First-principles data

Q: What does hybrid DFT (HSE06) give for Cr on Si's site in diamond cubic Si (Fd-3m) (net spin 2 μB at charge 0 and 3 μB at charge -1) (remark: may be a broken-symmetry spin state; such barriers missed their lab check, and real ones can be far lower)?
A: The activation barrier for capture of an electron at charge 0, Marcus model is 0.02 eV and the hole capture barrier from Marcus theory (initial charge state -1) is 0.89 eV.

Q: What does HISS give for the point defect Sc_Si in 4H-silicon carbide (on the quasi-cubic site of Si, net spin 1 μB at charge 0 and 0 μB at charge -1) (remark: such barriers missed their lab check, and real ones can be far lower)?
A: The hole capture barrier from Marcus theory (initial charge state -1) is 0.02 eV.

Task: estimate the hybrid DFT (HSE06) result for the point defect Mn_Si in β-silicon nitride (net spin 3 μB at charge 0 and 4 μB at charge -1) (remark: such barriers missed their lab check, and real ones can be far lower).
Answer: hole capture barrier from Marcus theory (initial charge state -1) 0.14 eV

Task: estimate the DD-r2SCAN result for the point defect Br_O in monoclinic hafnia (on the O site with 3 Hf neighbours at a mean 2.08 Å, net spin 1 μB at charge +4 and 0 μB at charge +3) (remark: it has rearranged away from the named sites; one charge is never the lowest (negative U); the host also self-traps holes; from an extrapolated curve; such barriers missed their lab check, and real ones can be far lower).
Answer: hole capture barrier from Marcus theory (initial charge state +3) 0.10 eV

Q: What does hybrid DFT (HSE06) give for Mn on La's site in hexagonal La2O3 (P-3m1) (net spin 2 μB at charge +2 and 3 μB at charge +1) (remark: one charge is never the lowest (negative U); the carrier changes its orbital on the way; such barriers missed their lab check, and real ones can be far lower)?
A: The activation barrier for capture of an electron at charge +2, Marcus model is 0.80 eV.

Task: estimate the DD-r2SCAN result for the point defect P_O in alpha-aluminum oxide (#167) (net spin 0 μB at charge +3 and 1 μB at charge +2, in a metastable form at charge +2) (remark: it has rearranged away from the named sites; one charge is never the lowest (negative U); one vibration describes it poorly; such barriers missed their lab check, and real ones can be far lower).
Answer: activation barrier for capture of an electron at charge +3, Marcus model 0.96 eV and hole capture barrier from Marcus theory (initial charge state +2) 2.10 eV

Q: What does DD-r2SCAN give for the V_N–Si_Ga complex in gallium(III) nitride (net spin 1 μB at charge +3 and 0 μB at charge +2, in a metastable form at charge +2) (remark: one charge is never the lowest (negative U); the pair isn't bound at some charges; such barriers missed their lab check, and real ones can be far lower)?
A: The activation barrier for capture of an electron at charge +3, Marcus model is 1.04 eV, the height of the crossing point above the initial-state minimum in the configuration coordinate diagram, hole capture at q = +2 is 0.02 eV and the hole capture barrier from Marcus theory (initial charge state +2) is 0.02 eV.

Task: estimate the hybrid DFT (HSE06) result for the point defect Cr_In in c-indium(III) oxide (on the In site with 6 O neighbours at a mean 2.18 Å, net spin 2 μB at charge +1 and 3 μB at charge 0, in a metastable form at charge +1) (remark: the host also self-traps holes; such barriers missed their lab check, and real ones can be far lower).
Answer: hole capture barrier from Marcus theory (initial charge state 0) 0.00 eV

Q: What does DD-r2SCAN give for the point defect V_Ga in monoclinic gallium(III) oxide (on the Ga site with 4 O neighbours at a mean 1.84 Å, net spin 2 μB at charge -1 and 1 μB at charge -2, in a metastable form at charge -1) (remark: one charge is never the lowest (negative U); the host also self-traps holes; such barriers missed their lab check, and real ones can be far lower)?
A: The hole capture barrier from Marcus theory (initial charge state -2) is 0.15 eV.

Q: What does hybrid DFT (HSE06) give for Sn on Si's site next to a vacancy of O in α-quartz SiO2 (P3221) (net spin 1 μB at charge +1 and 0 μB at charge 0) (remark: one charge is never the lowest (negative U); one vibration describes it poorly; such barriers missed their lab check, and real ones can be far lower)?
A: The activation barrier for capture of an electron at charge +1, Marcus model is 1.63 eV, the height of the crossing point above the initial-state minimum in the configuration coordinate diagram, hole capture at q = 0 is 0.01 eV and the hole capture barrier from Marcus theory (initial charge state 0) is 0.02 eV.

Q: What does DD-r2SCAN give for the point defect Ga_P in indium(III) phosphide (net spin 0 μB at charge +4 and 1 μB at charge +3, in a metastable form at charge +3) (remark: it has rearranged away from the named sites; one charge is never the lowest (negative U); other motions may carry the capture; such barriers missed their lab check, and real ones can be far lower)?
A: The activation barrier for capture of an electron at charge +4, Marcus model is 0.62 eV.

Task: estimate the hybrid DFT (HSE06) result for the point defect Rh_Si in zincblende GeSi (an ordered alloy, net spin 1 μB at charge 0 and 0 μB at charge -1) (remark: the same atoms are lower as another defect; such barriers missed their lab check, and real ones can be far lower).
Answer: activation barrier for capture of an electron at charge 0, Marcus model 0.02 eV and hole capture barrier from Marcus theory (initial charge state -1) 0.41 eV

Q: What does HISS give for the V_In–Li_Zn complex in IGZO (#10) (with its cations ordered, on the In site with 6 O neighbours at a mean 2.19 Å, net spin 3 μB at charge +1 and 2 μB at charge 0) (remark: the same atoms are lower as another defect; the carrier changes its orbital on the way; such barriers missed their lab check, and real ones can be far lower)?
A: The activation barrier for capture of an electron at charge +1, Marcus model is 0.56 eV and the hole capture barrier from Marcus theory (initial charge state 0) is 0.04 eV.

Task: estimate the DFT (r2SCAN) result for Pt on Hf's site in HfZrO4 (Pc) (net spin 0 μB at charge -2 and 1 μB at charge -3, in a metastable form at charge -3) (remark: one charge is never the lowest (negative U); the host also self-traps holes; from an extrapolated curve; such barriers missed their lab check, and real ones can be far lower).
Answer: hole capture barrier from Marcus theory (initial charge state -3) 1.51 eV

Q: What does DD-r2SCAN give for the V_Ge–Sb_Ge complex in germanium (net spin 2 μB at charge -1 and 1 μB at charge -2) (remark: the spin is unsure; depends on the cell's size; such barriers missed their lab check, and real ones can be far lower)?
A: The activation barrier for capture of an electron at charge -1, Marcus model is 0.53 eV and the hole capture barrier from Marcus theory (initial charge state -2) is 0.49 eV.

Task: estimate the DD-r2SCAN result for the point defect Ru_Zr in monoclinic zirconium dioxide (net spin 2 μB at charge 0 and 1 μB at charge -1) (remark: such barriers missed their lab check, and real ones can be far lower).
Answer: activation barrier for capture of an electron at charge 0, Marcus model 1.13 eV